Compound & Symmetry & System & Method & Thermopower S with 1e+18 carriers/cm³ at 900 K [μV/K] & Thermopower S with 1e+19 carriers/cm³ at 900 K [μV/K] & Thermopower S with 1e+20 carriers/cm³ at 900 K [μV/K] & Thermopower S with 1e+21 carriers/cm³ at 900 K [μV/K] \\
\hline
monoclinic BaAgBiSe$_3$ & P2$_1$/m & holes & HSE06 + spin-orbit coupling & 313 & 478 & 286 & 98 \\
triclinic Sr$_2$Sc$_2$(B$_2$O$_5$)(BO$_3$)$_2$ & P$\bar{1}$ & holes & HSE06 + spin-orbit coupling & 790 & 591 & 393 & 196 \\